DFT results

- InGaAlP3 (space group Imm2): optB88-vdW (remark: doubtful: it includes the strain energy of another functional's geometry) total energy with respect to the P3m1 structure (form 1) -11.24 meV atom⁻¹